Calculated properties

formula & space group & system & functional & remark & result & measured \\
\hline
Li$_{4}$RhH$_{4}$ & I4/m, No. 87 & F-for-H substitution, 1 in 16 & AM05 & - & density of states within about 0.4 eV of the Fermi level 0.138 states/eV per atom & - \\
Pt3Se2Te4 & Cm & Bi substituting for Te (site 1 of 4), 8.33% Bi & DFT (PBE) & - & density of states within about 0.4 eV of the Fermi level 0.333 states/eV per atom & - \\
TaNb3C3 & R3m & - & DFT (PBE) & - & density of states within about 0.4 eV of the Fermi level 0.382 states/eV per atom & - \\
HfZrTiN3 & P3m1 & neutral Ti vacancy, 24-atom cell & DFT (PBEsol) & - & density of states within about 0.4 eV of the Fermi level 0.301 states/eV per atom & - \\
Ta7W & Im-3m & neutral Ta-on-W antisite, 32-atom cell & DFT (PBEsol) & - & density of states within about 0.4 eV of the Fermi level 1.200 states/eV per atom & - \\
Sn$_{2}$GeSi & R3m, No. 160 & neutral Ge antisite on the Sn site (next to 1 Ge and 3 Sn), 28-atom cell & DFT (PBE) & doubtful & density of states within about 0.4 eV of the Fermi level 0.183 states/eV per atom & - \\
TiMoCo & Ima2, No. 46 & Ni-for-Co substitution, 1 in 8 & DFT (r2SCAN) & - & density of states within about 0.4 eV of the Fermi level 0.979 states/eV per atom & - \\
CuNi$_{2}$O$_{4}$ & Fd$\bar{3}$m, No. 227 & - & revTPSS & - & density of states within about 0.4 eV of the Fermi level 0.481 states/eV per atom; spin polarisation near the Fermi level 83.52 %; largest spin moment on one atom 0.540 μB & - \\
Ti$_{5}$Si$_{3}$C & P6$_{3}$/mcm, No. 193 & - & DFT (PBE) & - & density of states within about 0.4 eV of the Fermi level 0.567 states/eV per atom & - \\
diiron arsenide & P4/nmm, No. 129 & - & DFT (r2SCAN) & - & density of states within about 0.4 eV of the Fermi level 0.581 states/eV per atom; spin polarisation near the Fermi level -35.97 %; largest spin moment on one atom 2.930 μB & ordered moment 2.05 μB (for Fe, 290 K, Fe II site) \\
VSiC$_{2}$ & P3m1, No. 156 & neutral vanadium monovacancy (site 1 of 2), 32-atom cell & DFT (PBEsol) & doubtful: the average over energy may be far from the value at the Fermi level itself, and can even change the other way & density of states within about 0.4 eV of the Fermi level 0.398 states/eV per atom & - \\
BaAl$_{4}$ & I4/mmm, No. 139 & - & DFT (PBE) & - & density of states within about 0.4 eV of the Fermi level 0.292 states/eV per atom & - \\
SbVSe4 & Imma & - & DFT (PBE) & - & density of states within about 0.4 eV of the Fermi level 0.455 states/eV per atom & - \\
CuInSnO4 & Imma & neutral In vacancy, 28-atom cell & DFT (PBEsol) & - & density of states within about 0.4 eV of the Fermi level 0.306 states/eV per atom; spin polarisation near the Fermi level -58.75 %; net spin moment of the cell 3.072 μB; largest spin moment on one atom 0.500 μB & - \\
C54 titanium digermanide & Fddd, No. 70 & Al-for-Ge substitution, 1 in 24 & DFT (PBEsol) & - & density of states within about 0.4 eV of the Fermi level 0.398 states/eV per atom & - \\
YCu$_{2}$ & Imma, No. 74 & - & DFT (PBEsol) & - & density of states within about 0.4 eV of the Fermi level 0.640 states/eV per atom & - \\